Calculated properties

At the SOGGA11 level, monoclinic ZrAlNb$_2$C$_3$ (#8) shows a density of electronic states g(E) within roughly 0.4 eV on either side of the Fermi level of 0.369 states/eV per atom.
At the DFT-r2SCAN level, a neutral phosphorus monovacancy in orthorhombic InAl$_2$NP$_2$ (#44) (30-site supercell, all Δμ = 0 relative to the elemental phases) shows a formation energy of 3.77 eV.
At the DFT-r2SCAN level, S substituting for Br (next to 1 Mn) in Rb2MnBr4 (I4/mmm) (1 in 16) shows a net spin magnetic moment per cell of 1 μB and a largest single-site spin moment (m$_{max}$) of 4.545 μB.
According to DFT-r2SCAN, the (001) surface plane of monoclinic MnCu$_2$Zn$_6$ (#12) (film thickness 11.3 Å) (remark: not the ground state) has a specific surface energy of 1.29 J m⁻².
At the r2SCAN+rVV10 level, a neutral nitrogen monovacancy (site 3 of 3) in trigonal Ga$_5$AlN$_5$As (#143) (36-site supercell, all Δμ = 0 relative to the elemental phases) (remark: doubtful: it includes the strain energy of another functional's geometry) shows a formation energy of 3.37 eV.
According to DFT-HSE06, hexagonal KAuTe (#194) has a calculated E$_{LUMO}$ − E$_{HOMO}$ of 0.133 eV.
At the HSE12s level, the (11-20) surface plane of hexagonal CaNbB$_4$ (#191) (film thickness 7.7 Å) (remark: doubtful: it includes the strain energy of another functional's geometry) shows a specific surface energy of 2.66 J m⁻².
According to RS-DDH, rhombohedral Mg$_2$GaIn$_3$O$_8$ (#160) has an onset of the high-absorption region (α ≥ 10/μm) of 5.010 eV, a R at 589 nm of 8.533 %, an index of refraction at 589 nm of 1.825, an extinction coefficient at 589 nm of 0.000, an index of refraction at 193 nm of 2.001 and an extinction coefficient at 193 nm of 0.366.
At the DFT-HSE06 level, the (010) surface plane of monoclinic Mo$_2$N$_3$ (#8) (film thickness 17.1 Å) shows a work function Φ of 4.12 eV.
At the DFT-r2SCAN level, rhombohedral InGa$_2$Al$_3$SbP$_5$ (#146) shows a calculated density of 3.758 g/cm³, an average nearest-neighbor distance of 2.403 Å, a lattice parameter a of 6.896 Å, a c-axis length of 19.70 Å, an average bond length from Sb to its 4 closest atoms of 2.609 Å and an average bond length from P to its 4 closest atoms of 2.418 Å.
At the DFT-HSE06 level, a substitutional iridium impurity at the tin site in LN-type ZnSnO$_3$ (site fraction 1/8) shows a calculated maximum gap around the Fermi energy of 1.785 eV, a calculated E$_{LUMO}$ − E$_{HOMO}$ of 1.785 eV, a net spin magnetic moment per cell of 1 μB and a largest single-site spin moment (m$_{max}$) of 0.621 μB. Experimentally, undoped ZnSnO3 (R3c) has a band gap of 3.4 eV.
At the DFT-PBEsol level, a neutral iron monovacancy in tetragonal Fe$_2$CoGa (#123) (32-site supercell, all Δμ = 0 relative to the elemental phases) shows a formation energy of 1.50 eV.
According to r2SCAN+SOC, the (001) surface plane of cubic PbNbF$_6$ (#225) (film thickness 8.8 Å) has a work function Φ of 3.40 eV.
According to HSE12s, the (100) surface of SrMnNiGe2 (I-4m2) (4.1 Å film) has a magnetic moment per atom of 1.00 Bohr magnetons per atom.
At the vdW-DF3-opt2 level, a neutral phosphorus monovacancy (next to 4 Hf and 5 Ti) in tetragonal ordered Hf$_{0.5}$Ti$_{1.5}$P (#107) (30-site supercell, all Δμ = 0 relative to the elemental phases) (remark: doubtful: it includes the strain energy of another functional's geometry) shows a formation energy of 5.07 eV.
At the DFT-PBEsol level, N substituting for O in Sr2TiOsO6 (Fm-3m) (1 in 18) shows an energy of substitution of 2.88 eV.